DFT results

monoclinic Na2VO8P2 [P2_1/c, #14], (010) slab, top layer O, then Na by r2SCAN+U -> calculated band gap energy at the crystal face 2.35 eV
orthorhombic TiYNaO4 [Pbcm, #57], (011) slab, top layer 2 O, then Na2Y2Ti2O4 by r2SCAN -> calculated band gap energy at the crystal face 2.83 eV
tetragonal Tl5Se2I [I4/mcm, #140], (001) slab, top layer half a layer of I, then 2 Tl by r2SCAN+rVV10 -> calculated band gap energy at the crystal face 0.91 eV
NdSBr [P21/c], (10-1) surface, ending in Br over Nd by r2SCAN+rVV10 (remark: 4f levels left out) -> calculated band gap energy at the crystal face 2.91 eV